First-principles data

We ran r²SCAN ΔSCF on r²SCAN+rVV10 geometries on an S atom (in Cl2OS; bonded to O and 2 Cl, and to C of the surface) of reacted SOCl2 (turned into CH3Cl2OS (with CH3 from the slab, on Si)) on (101)-oriented α-cristobalite SiO$_{2}$ with surface concentrations of 2.4 × 10¹⁴ OSi(CH3)3/cm² and 2.4 × 10¹⁴ OH/cm² (adsorbed at an areal density of 0.61/nm²) (remark: not checked against measurements; one of several forms of this termination; other products may be lower; less sure, as electrons probably drifted into a level that the hole pulls down) and found that its core-level S 2p3/2 binding-energy shift (relative to S bonded to O and 2 Cl in gaseous SOCl2) is -2.69 eV and its final-state (screening) part of the S 2p3/2 shift (relative to S bonded to O and 2 Cl in gaseous SOCl2) is -1.48 eV.
We ran rev-vdW-DF2 on H loss from cyclo[CH(O)CH$_{2}$CH$_{2}$CHCHCH$_{2}$CH$_{2}$CH]* to the surface, giving cyclo[CCH(O)CH$_{2}$CH$_{2}$CHCHCH$_{2}$CH$_{2}$]* + H*, on Rh(100) (remark: not checked against measurements) and found that its reaction energy (each species adsorbed separately) is -0.66 eV.
When SiGe:V (F-43m, [V] = 1.5×10²¹ cm⁻³, 6.25% of the Si sublattice) (ordered alloy, periodically repeated neutral dopants, lattice constants fixed at the undoped r2SCAN values, no SOC) is calculated with TASK on r²SCAN geometries (remark: not checked against measurements), the shift on doping of the lowest level into which the valence band edge splits (majority spin) is -0.349 eV, the spectral weight of the lowest level into which the valence band edge splits (majority spin) is 75 %, the shift on doping of the second-lowest level into which the valence band edge splits (majority spin) is 1.843 eV and the spectral weight of the second-lowest level into which the valence band edge splits (majority spin) is 15 %.
When the gas-phase dissociative electron attachment e⁻ + Ge(OH)(iPr-amd) → Ge(OH)⁻ + iPr-amd (iPr-amd: N,N'-diisopropylacetamidinato) is calculated with B2GP-PLYP-D3(BJ)//ωB97X-D3(BJ) (remark: not checked against measurements), the thermochemical threshold energy at 0 K is 3.38 eV.
We ran ωB97M-V//r²SCAN+rVV10 on Hf(OiPr)4 adsorbed on Si0.5Ge0.5(100)-(2×1), with one H on each dimer atom (coverage 0.41 per nm², reacted: its Hf on 1 Ge, 1 of its O on 1 Si, inserted into a surface bond, and in the surface 1 Ge-Si bond opened) (remark: not checked against measurements; one random arrangement of the alloy; counts from the monomer, though the vapour can be largely dimers; other products may be lower) and found that its reactive adsorption energy from the gas (negative if exothermic) is -1.12 eV.
When the H adatom on Ti-precovered, Al-terminated Al$_{3}$Ti(110) (17.9 Ti/nm²) (supercell area of 1.4 nm²) is calculated with RPBE//rev-vdW-DF2 (remark: the same calculation in rev-vdW-DF2 missed its lab check on clean surfaces; the surface itself rearranges; the program warned about an electronic state), the formation energy (against H2(g)) is -1.13 eV and the change in adsorption energy from the clean surface (positive if weaker) is -1.14 eV.
We ran r²SCAN+rVV10 on a Mo atom (bonded to 6 F, and to O of the surface) of intact adsorbed MoF6 on amorphous HfO$_{2}$ with 6.7 F atoms/nm² (adsorbed at an areal density of 0.84/nm²) (remark: one small patch, and a learned potential made the glass; the surface is metastable, as it has a lower form; a bond of the surface opens) and found that its shortest bond length Mo-F is 1.83 Å, its longest bond length Mo-F is 2.10 Å, its bond length Mo-O (to the surface) is 1.77 Å and its height above the adsorbate-free surface's top heavy atom is -0.8 Å.
When the etch step (*Ge)GeCl3 + HF(g) + H2O(g) → *GeH + GeCl3F(g) + H2O(g) (HF breaking the last Ge-Ge back bond, with H2O as the proton's relay) on Ge(111), with one H on each top Ge atom (1.25 nm² cell) is calculated with r²SCAN+rVV10, the length of the new Ge-H bond in the product is 1.54 Å.